Calculations on La3CBi (Pm-3m) with MACE-MPA-0 (machine-learned potential) yield an isotropic aggregate V_P of 3.303 km/s, a transverse sound velocity v_t of the polycrystalline aggregate of 1.744 km/s and an elastic Debye temperature θ_D of 192.1 K. With DFT-PBEsol, we obtain for NaAg3ZrSe2S2 (Cmm2) an isotropic aggregate V_P of 3.342 km/s, a transverse sound velocity v_t of the polycrystalline aggregate of 1.628 km/s and an elastic Debye temperature θ_D of 185.2 K. With MACE-MPA-0 (machine-learned potential), we obtain for ordered InAs0.2P0.6Sb0.2 (P1) an isotropic aggregate V_P of 4.239 km/s, a transverse sound velocity v_t of the polycrystalline aggregate of 2.179 km/s and an elastic Debye temperature θ_D of 237.2 K. With DFT (r2SCAN), we obtain for ordered PdPtSi0.5Ge0.5 (Imma) an isotropic aggregate V_P of 4.168 km/s, a transverse sound velocity v_t of the polycrystalline aggregate of 1.567 km/s and an elastic Debye temperature θ_D of 212.4 K. Calculations on pyrochlore In2Ir2O7 with PET-OMat-S (machine-learned potential) yield an isotropic aggregate V_P of 5.579 km/s, a transverse sound velocity v_t of the polycrystalline aggregate of 3.015 km/s and an elastic Debye temperature θ_D of 439.4 K. Calculations on Zr3Ti3CoSeS (P-6) with hybrid DFT (HSE06) yield an isotropic aggregate V_P of 6.379 km/s, a transverse sound velocity v_t of the polycrystalline aggregate of 3.679 km/s and an elastic Debye temperature θ_D of 477.6 K. With DFT-PBEsol, we obtain for Ga4B2N4AsP (Cm) an isotropic aggregate V_P of 7.529 km/s, a transverse sound velocity v_t of the polycrystalline aggregate of 4.398 km/s and an elastic Debye temperature θ_D of 637.5 K. With hybrid DFT (HSE06), we obtain for ordered Ba0.5Sr0.5PtSn3 (Amm2) an isotropic aggregate V_P of 3.564 km/s, a transverse sound velocity v_t of the polycrystalline aggregate of 1.802 km/s and an elastic Debye temperature θ_D of 201.7 K.